Calculated properties

When InLaSb in P4/nmm is calculated with r2SCAN+rVV10, the bulk modulus B is 52 GPa.